Simulation summary

Q: What does r2SCAN give for hexagonal Mn2Cr3O8 in P63mc, no. 186?
A: The magnetic moment per atom is 1.23 Bohr magnetons per atom.